La5NiTe2 (Pbam) by HISS -> D(E) averaged from about 0.4 eV below to about 0.4 eV above EF 0.897 states/eV per atom
WZ InP, Ni_In defect, substituted fraction x = 1/18 by GGA-PBEsol (remark: doubtful) -> total magnetization of the cell 0.999 μB, maximum spin magnetic moment on a single atom 0.409 μB
(1 0 0)-oriented LaIrRhAs2 surface (P4/nmm), 8.6 Å slab by HSE06 hybrid DFT -> work function Φ 4.04 eV
Sr2Pd3AsP2 (Immm), neutral As_i defect, 32-atom supercell, referenced to the pure elements by BEEF-vdW (remark: doubtful: it includes the strain energy of another functional's geometry) -> defect formation enthalpy ΔHf 2.39 eV
ZrTi5N (Cm) by PET-OMat-S (machine-learned potential) -> Voigt–Reuss–Hill shear modulus 57.77 GPa, polycrystalline Young's modulus (Hill) 149.3 GPa, highest Γ-point phonon frequency of the simulation cell 541.4 cm⁻¹, mixing energy relative to Zr6N and Ti6N in the P-31m structure 21.23 meV per atom, VRH Poisson's ratio 0.292, isotropic aggregate VP 6.269 km/s
(1 0 0)-oriented TaMo10 surface (C2/m), 16.8 Å slab by GGA-PBEsol -> work function Φ 3.83 eV
Zr2O (P-3m1), neutral O_i defect, 27 atoms per supercell by GGA-PBEsol -> D(E) averaged from about 0.4 eV below to about 0.4 eV above EF 0.403 states/eV per atom
Be2CuGaTe4 (I-42m), Se_Te defect, substituted fraction x = 1/16 by HSE06 hybrid DFT (remark: doubtful: it includes the strain energy of another functional's geometry) -> substitution energy -0.46 eV
Cd2SnGeAs4 (I-42m) by PET-OMat-S (machine-learned potential) (remark: without LO-TO splitting) -> highest-frequency Γ mode without LO–TO splitting 240 cm⁻¹
UCaO4 (R-3m), neutral V_U defect, 24 atoms per supercell by optB86b-vdW+U -> total magnetization of the cell 6 μB, maximum spin magnetic moment on a single atom 0.875 μB
(0 0 1)-oriented AgCuF3 surface (Pnma), 11.0 Å slab by GGA-PBEsol (remark: doubtful) -> maximum spin magnetic moment on a single atom 0.553 μB
Ni3Cu2Al (P-3m1) by GGA-PBEsol -> compression modulus 191 GPa
CsRb4I5 (R-3m) by r2SCAN meta-GGA -> electron effective mass m* 0.35 m₀
LaSnO (P4/nmm) by GGA-PBEsol -> average volume per atom 22.7 Å³/atom
Ga3AlN4 (Pmm2), neutral Ga vacancy (site 1 of 2), 32-atom cell by r2SCAN meta-GGA -> total magnetization of the cell 3 μB, maximum spin magnetic moment on a single atom 0.590 μB
In3PAs2 (I-4m2) by GGA-PBEsol -> formation energy per atom -0.20 eV atom⁻¹
AgSi2As3 (Cc) by GGA-PBEsol -> mean interatomic distance between silicon and its 4 nearest neighbouring atoms 2.388 Å
(11-20)-oriented Zr2S3 surface (R-3), 9.2 Å slab by DFT-LDA -> work function Φ 4.90 eV
Au4Zn (R-3m), (10-11) surface, 10.0 Å film by TM -> work function Φ 4.79 eV
TaMnCo2 (Fm-3m) by r2SCAN meta-GGA -> length of lattice vector a 5.950 Å, density 11.15 g cm⁻³, mean nearest-neighbour distance 2.577 Å, mean interatomic distance between tantalum and its 8 nearest neighbouring atoms 2.577 Å
InGa5Te3Se3, neutral Se-on-Te antisite (site 1 of 3) in a sheet, 36-atom cell by HISS -> ionization energy 6.07 eV
(1 0 0)-oriented MnCo5Zn2 surface (I4/mmm), 8.0 Å slab by HSE06 hybrid DFT (remark: doubtful) -> work function Φ 4.35 eV
Cr4GeSe8 (F-43m), neutral Ge_Se defect (3-fold site), 26 atoms per supercell by r2SCAN meta-GGA (remark: doubtful: the cell isn't fully relaxed) -> D(E) averaged from about 0.4 eV below to about 0.4 eV above EF 0.284 states/eV per atom, spin polarisation near the Fermi level 7.63 %, total magnetization of the cell 22.28 μB, maximum spin magnetic moment on a single atom 3.027 μB
Ca4AgAuCu8As6 (I-42m) by GGA-PBEsol -> formation energy per atom -0.47 eV atom⁻¹
(1 1 0)-oriented LiBi3O4At2 surface (Amm2), 7.9 Å slab by GGA-PBEsol -> EA 3.28 eV
Nb3Co2Rh (Cm) by r2SCAN meta-GGA -> average volume per atom 14.5 Å³/atom
CdHg3Te4 (R3m), neutral H_i defect, 32-atom supercell, referenced to the pure elements by PET-MAD-S 1.6+D3(BJ) (machine-learned potential) -> defect formation enthalpy ΔHf 0.83 eV
Mg3RuPd2Sn3 (P-62m) by HSE06 hybrid DFT (remark: doubtful: it includes the strain energy of another functional's geometry) -> formation energy per atom -0.53 eV atom⁻¹
SbP (R3m), 2D sheet, 1 layer thick by r2SCAN+D3(BJ) (remark: doubtful) -> EA 3.42 eV
Sr6GeO8 (Fm-3m), In_Sr defect, 16.7% In doping by HSE06 hybrid DFT -> theoretical max. energy gap near EF 2.222 eV, theoretical highest occupied to lowest unoccupied eigenvalue gap 0.000 eV
Ga4Al4Te3Se5 (P3m1), neutral Te vacancy (site 1 of 3), 48-atom cell by r2SCAN+D3(BJ)-ATM -> theoretical max. energy gap near EF 0.847 eV, theoretical highest occupied to lowest unoccupied eigenvalue gap 0.847 eV
Cd3Zn3S4Te2 (Cm), neutral V_Te defect (next to 1 Cd and 3 Zn), 36-atom supercell, referenced to the pure elements by SevenNet-0 (machine-learned potential) -> defect formation enthalpy ΔHf 1.82 eV